DFT results

1. V<sub>2</sub>NbB<sub>6</sub> (P6/mmm): PET-OMAD-S (machine-learned potential) lowest optical phonon at the zone centre (negative if imaginary) 224.3 cm⁻¹